| Crystal | Symmetry | System | Theory | Remark | Result |
|---|---|---|---|---|---|
| LuRu deposited on a-HfSiO<sub>4</sub> | - | - | r2SCAN with HSE06 band edges | a learned potential made the glass; doubtful | Schottky barrier height for holes 4.96 eV |
| Mg contact on InP (001) | - | - | r²SCAN | - | interface energy per unit area -0.361 J m⁻² |
| film of hexagonal Dy (10-10) on orthorhombic GeSe (100), fit 3 | - | - | r2SCAN+rVV10 with HSE06 band edges | this method failed a lab check: a barrier's change between two metals on one substrate; 4f levels left out | Schottky barrier height for electrons 0.123 eV; Schottky barrier height for holes 1.21 eV |
| fcc Au (110) on a monoclinic Ba<sub>3</sub>P<sub>14</sub> (10-1) substrate, fit 3 | - | - | r2SCAN+rVV10 | - | shortest distance across the interface 2.26 Å; potential step due to the interface dipole 1.24 eV |
| GeSn (Sn fraction 0.125)/SiGe (Ge fraction 0.71875) interface (substrate: Ge<sub>0.9</sub>Sn<sub>0.1</sub>(001)) | - | - | HSE06+SOC | - | E<sub>c</sub>(Si<sub>0.28125</sub>Ge<sub>0.71875</sub>) - E<sub>c</sub>(Ge<sub>0.875</sub>Sn<sub>0.125</sub>) 0.0258 eV; E<sub>v</sub>(Ge<sub>0.875</sub>Sn<sub>0.125</sub>) - E<sub>v</sub>(Si<sub>0.28125</sub>Ge<sub>0.71875</sub>) 0.208 eV; calculated energy gap of Ge<sub>0.875</sub>Sn<sub>0.125</sub> 0.280 eV; calculated energy gap of Si<sub>0.28125</sub>Ge<sub>0.71875</sub> 0.514 eV |
| R-3m KLaTe2(10-14) on F-43m GaAs(110) | - | - | r2SCAN+rVV10 | - | separation work 0.344 J m⁻²; shortest distance across the interface 2.64 Å; potential step due to the interface dipole -0.865 eV |
| P4/nmm SnO(001) on F-43m BN(100), fit 2 | - | - | r2SCAN+rVV10 | - | separation work 1.88 J m⁻²; shortest distance across the interface 2.32 Å; potential step due to the interface dipole -2.44 eV |
| Al with Ge in solid solution (900 K) | - | - | r²SCAN | - | ΔG<sub>seg</sub> (bulk → GB) -0.377 eV; strongest segregation energy -0.427 eV; ΔV per solute atom 1.99 Å^3 |
| amorphous Mg2Y2O5 on 4H-SiC | - | - | r²SCAN | a learned potential made the glass | insulator density 4.18 g/cm^3; optical permittivity of the dielectric 3.44 |
| Pmn21 Cu2MgSiS4(010) on I-42m Cu2CdSnTe4(103) | - | - | r2SCAN+rVV10 | - | separation work 0.263 J m⁻²; shortest distance across the interface 2.57 Å; potential step due to the interface dipole 0.203 eV |
| NaCl-type NdTe (100) on an antifluorite Rh<sub>2</sub>P (100) substrate | - | - | r2SCAN+rVV10 | - | separation work 2.56 J m⁻²; shortest distance across the interface 2.52 Å; CPD -1.14 eV |
| fcc Rh (111) on a trigonal BaMg<sub>2</sub>As<sub>2</sub> (0001) substrate | - | - | r2SCAN+rVV10 | - | shortest distance across the interface 2.47 Å; potential step due to the interface dipole 2.05 eV |
| Ti5Te8 | C2/m | (20-1) surface | r²SCAN | - | E<sub>vac</sub> − E<sub>F</sub> 4.16 eV |
| film of fcc Pt (111) on orthorhombic Sr<sub>3</sub>P<sub>4</sub> (010) | - | - | r2SCAN+rVV10 with HSE06 band edges | this method failed a lab check: a barrier's change between two metals on one substrate | Schottky barrier height for electrons 0.624 eV; Schottky barrier height for holes 0.877 eV |
| Ni (111) on a WO<sub>3</sub> (001) substrate | - | - | r2SCAN+rVV10 with HSE06 band edges | - | Schottky barrier height for electrons 0.206 eV |
| cubic LaSn<sub>3</sub> (110) on a cubic MgAl<sub>2</sub>O<sub>4</sub> (110) substrate | - | - | r2SCAN+rVV10 | this method failed a lab check: work of separation | separation work 0.958 J m⁻² |
| C2/m Pt3Si(110) on P63/mmc CaIn2P2(0001) | - | - | r2SCAN+rVV10 with HSE06 band edges | this method failed a lab check: a barrier's change between two metals on one substrate | Schottky barrier height for electrons 1.32 eV; Schottky barrier height for holes -0.178 eV |
| P63mc AlN(10-10) on Cmc21 Al4CO4(110) | - | - | r2SCAN+rVV10 with HSE06 band edges | - | E<sub>v</sub>(AlN) - E<sub>v</sub>(Al<sub>4</sub>CO<sub>4</sub>) -0.0760 eV; E<sub>c</sub>(AlN) - E<sub>c</sub>(Al<sub>4</sub>CO<sub>4</sub>) 0.360 eV |
| GaN–a-Al<sub>0.9</sub>Mg<sub>0.1</sub>O<sub>1.05</sub>N<sub>0.26</sub> interface | - | - | r²SCAN | a learned potential made the glass | insulator density 2.85 g/cm^3; optical permittivity of the dielectric 2.92 |
| WSeS/HfSSe vdW heterojunction | - | - | HSE06 with r2SCAN's spin-orbit shift | - | calculated energy gap of HfSSe 1.41 eV; calculated energy gap of WSeS 1.90 eV |
| orthorhombic Hf<sub>3</sub>AlN (001) on a trigonal CaMg<sub>2</sub>Sb<sub>2</sub> (0001) substrate | - | - | r2SCAN+rVV10 | this method failed a lab check: work of separation | separation work 1.40 J m⁻² |
| cubic GaAs (110) on a hexagonal SrCuAs (10-10) substrate | - | - | r2SCAN+rVV10 | - | separation work 0.649 J m⁻²; shortest distance across the interface 2.28 Å; potential step due to the interface dipole 0.662 eV |
| monoclinic HfS<sub>3</sub> (001) on a monoclinic Nb<sub>2</sub>O<sub>5</sub> (100) substrate | - | - | r2SCAN+rVV10 | - | separation work 0.359 J m⁻²; shortest distance across the interface 3.01 Å; potential step due to the interface dipole -0.620 eV |
| hexagonal Nb<sub>2</sub>GaC (0001) on an α-W (110) substrate | - | - | r2SCAN+rVV10 | - | separation work 5.60 J m⁻²; shortest distance across the interface 2.65 Å; CPD -0.212 eV |